Simulation summary

formula, space group, case, method, remark, ΔE relative to the ZB phase [meV atom⁻¹]
ZnSe, P4/nmm, -, PET-MAD-S 1.6 (machine-learned potential), doubtful: it includes the strain energy of another functional's geometry, 194.0
beryllium sulfide, Fm3̄m, -, LDA, doubtful: it includes the strain energy of another functional's geometry, 429.3
rock-salt zinc oxide, Fm3̄m, -, rigid-ion Morse (force field), doubtful: it includes the strain energy of another functional's geometry, -42.57
wurtzite aluminum phosphide, P6₃mc, -, PBEsol, -, 3.19
rock-salt GaAs, Fm-3m, -, LDA, doubtful: it includes the strain energy of another functional's geometry, 263.2
B1 aluminum arsenide, -, -, GFN1-xTB (tight binding), -, -83.81
aluminum nitride, P6̄m2, -, PET-OMat-S (machine-learned potential), -, 760.0
indium phosphide, R3̄m, -, PET-MAD-S 1.6 (machine-learned potential), -, 95.70
rock-salt CdS, Fm-3m, -, r2SCAN, doubtful: it includes the strain energy of another functional's geometry, 80.34
ZnTe, P6422, -, PET-MAD-S 1.6 (machine-learned potential), -, 164.3
6H-silicon carbide, -, P63mc configuration 2 prior to optimization, GFN1-xTB (tight binding), -, 14.24
ordered Sn₀.₅Ge₀.₅, P6₃mc, -, r2SCAN, doubtful: it includes the strain energy of another functional's geometry, 15.82
rock-salt aluminum antimonide, Fm3̄m, -, LDA, doubtful: it includes the strain energy of another functional's geometry, 152.8
wurtzite BeTe, P63mc, -, PET-MAD-S 1.6 (machine-learned potential), -, 12.56
wurtzite boron arsenide, -, -, PET-MAD-S 1.6 (machine-learned potential), -, 15.67
NiAs-type magnesium telluride, -, -, r2SCAN, -, 57.61